Calculated properties

compound & system & method & remark & log₁₀ of the uptake selectivity ratio, TiN(100) over Al2O3, at 150 °C & log₁₀ of the uptake selectivity ratio, TiN(100) over Al2O3, at 250 °C & log₁₀ of the uptake selectivity ratio, TiN(100) over Al2O3, at 350 °C \\
\hline
bare TiN(100) versus amorphous Al2O3 with 7.2 OH per nm² & initial uptake of Mo(C6H6)2 after the inhibitor aniline (100 Pa; a layer with a one-molecule gap in each cell wherever it stays), precursor at 10 Pa & transition-state theory on rev-vdW-DF2//r2SCAN+rVV10 (no better than guessing on published processes) & this method missed its lab check on sticking probabilities; first steps on ideal surfaces, not a film's selectivity; one patch of a glass that a learned potential made; the slab has a lower form; this approach missed its lab check on selectivity; uptake on TiN(100) is rough & 7.4 & 5.8 & 4.7 \\